Calculated properties

Q: What does DFT-r2SCAN give for CoNi$_{4}$Pd in P3m1, #156 (+2.4% [11$\bar{2}$0] uniaxial strain)?
A: The lowest zone-centre optic mode frequency (negative when imaginary) is 61.40 cm⁻¹.

Q: What does GAM give for AuBrRb$_{2}$ in R$\bar{3}$m, #166 (fixed Rb$_{2}$AuCl cell)?
A: The lowest zone-centre optic mode frequency (negative when imaginary) is 52.46 cm⁻¹, the average high-frequency dielectric constant is 3.138, the long-wavelength index of refraction (isotropic average) is 1.771 and the birefringence Δn (n$_{e}$ − n$_{o}$) is -0.043.

Q: What does DFT-r2SCAN give for GaAl4N5 in I-4 (at 5 GPa)?
A: The lowest zone-centre optic mode frequency (negative when imaginary) is 258.1 cm⁻¹, the average κ$_{L}$ at 300 K is 116.4 W/m·K, the lattice thermal conductivity perpendicular to the c axis at 300 K is 119.8 W/m·K, the c-axis lattice thermal conductivity at 300 K is 109.6 W/m·K and the orientation-averaged phonon thermal conductivity at 300 K for isotopically pure material is 120.8 W/m·K.

Task: estimate the DFT-PBEsol result for Au$_{2}$CuPd$_{6}$Zn$_{3}$ in Cmmm, #65 (pressurized to 20 GPa).
Answer: lowest zone-centre optic mode frequency (negative when imaginary) 92.94 cm⁻¹

Q: What does PET-OMAD-S (machine-learned potential) give for ZrCuIn in P63/mmc?
A: The lowest zone-centre optic mode frequency (negative when imaginary) is 64.83 cm⁻¹.

Task: estimate the EAM (force field) result for CoMo$_{3}$ in Immm, #71 (+1% [001] uniaxial strain).
Answer: lowest zone-centre optic mode frequency (negative when imaginary) 135.3 cm⁻¹

Q: What does MACE-MPA-0+D3(BJ) (machine-learned potential) give for AsIn$_{3}$S$_{3}$ in Cm, #8 (ε = +4.5% along [001], all other strain components zero)?
A: The lowest zone-centre optic mode frequency (negative when imaginary) is 35.90 cm⁻¹.

Task: estimate the PET-OMAD-S (machine-learned potential) result for Pt5Au in P4/mmm.
Answer: lowest zone-centre optic mode frequency (negative when imaginary) 42.13 cm⁻¹